| Formula | Case | Method | Remark | Peak total electron-impact ionisation cross-section [Å²] | Peak position of the electron-impact ionization cross section [eV] |
|---|---|---|---|---|---|
| gaseous Ru(CO)4(SMe2) | name: tetracarbonyl(dimethyl sulfide)ruthenium | binary-encounter-Bethe (BEB) theory on G0W0 levels//ωB97X-D3(BJ) | not checked against measurements | 28.3 | 81 |
| gaseous Mo(EtCp) | name: (ethylcyclopentadienyl)molybdenum | binary-encounter-Bethe (BEB) theory on G0W0 levels//ωB97X-D3(BJ) | not checked against measurements | 26.1 | 66 |